Computed values

a-HfO2 on monolayer WSe2, O atom (bonded to 4 Hf at 2.07 to 2.44 Å; 5.1 Å from the defect's centre; 3.0 Å into the amorphous HfO2 from the interface) at an O vacancy (charge 0; 6.4 Å into the amorphous HfO2 from the interface) in a stack
functional: HSE06 on HSE06+D3(BJ) geometries
remark: one small model of the interface
ground-state IAO charge of O: -0.81 e

simulation model 2 of a non-crystalline SiO2 layer over non-crystalline InGaZnO4, O atom (bonded to 1 H at 0.97 Å, 1 Zn at 1.94 Å and 1 In at 2.15 Å; bonded to the added H; 1.8 Å into the amorphous InGaZnO4 from the interface) at Cu on Ga's site with added H (charge -1; 3.7 Å into the amorphous InGaZnO4 from the interface) in a stack
functional: HSE06
remark: one small model of the interface; includes a wider rearrangement of the stack; a lower structure may be missing
ground-state IAO charge of O: -0.90 e

amorphous Al2O3 on β-Ga2O3(-201), O atom (bonded to 3 Al at 1.76 to 2.04 Å; 1.7 Å from the defect's centre; 3.5 Å into the amorphous Al2O3 from the interface) at an O vacancy (charge +2; 1.9 Å into the amorphous Al2O3 from the interface) in a stack
functional: HSE06
remark: one small model of the interface; the glass has partly ordered
ground-state IAO charge of O: -0.89 e

amorphous Al2O3 on an amorphous InGaZnO4 substrate, O atom (bonded to 1 H at 0.98 Å, 1 Zn at 1.96 Å and 1 Ga at 1.99 Å; bonded to the added H; 1.7 Å into the amorphous InGaZnO4 from the interface) at Cu on Ga's site with added H (charge 0; spin moment 1 μB; 1.5 Å into the amorphous InGaZnO4 from the interface) in a stack
functional: HSE06
remark: one small model of the interface; includes a wider rearrangement of the stack
ground-state IAO charge of O: -0.86 e

HfO2/SiO2 on Si(110), O atom (bonded to 2 Si at 1.62 to 1.63 Å with an angle of 132°; 2.6 Å from the defect's centre; 2.2 Å into the amorphous SiO2 from the SiO2/HfO2 interface nearest the channel's upper face) at an O vacancy (charge 0; 1.0 Å into the amorphous SiO2 from the SiO2/HfO2 interface nearest the channel's upper face) in a stack
functional: HSE06
remark: one small model of the interface
ground-state IAO charge of O: -0.90 e

amorphous HfO2 on an amorphous In3GaZn2O8 substrate, O atom (bonded to 1 H at 1.00 Å, 1 Ga at 2.02 Å and 2 In at 2.18 to 2.44 Å; bonded to the added H; 3.0 Å into the amorphous In3GaZn2O8 from the interface) at an O vacancy with added 2 H (charge +4; 2.1 Å into the amorphous In3GaZn2O8 from the interface) in a stack
functional: HSE06
remark: one small model of the interface; includes a wider rearrangement of the stack; the passivant doesn't stay bonded at the defect
ground-state IAO charge of O: -0.74 e

amorphous SiO2 with a monoclinic HfO2(001) overlayer, O atom (bonded to 1 Si at 1.60 Å and 2 Hf at 2.24 to 2.27 Å; 3.6 Å from the defect's centre; at the interface) at interstitial H (charge +1; 3.3 Å into the amorphous SiO2 from the interface) in a stack
functional: HSE06
remark: one small model of the interface
ground-state IAO charge of O: -0.88 e

amorphous Al2O3 on an amorphous InGaZn4O7 substrate, O atom (bonded to 3 Al at 1.83 Å; 2.5 Å from the defect's centre; 5.0 Å into the amorphous Al2O3 from the interface) at an O vacancy with added N (charge -1; 5.3 Å into the amorphous Al2O3 from the interface) in a stack
functional: HSE06
remark: one small model of the interface
ground-state IAO charge of O: -0.91 e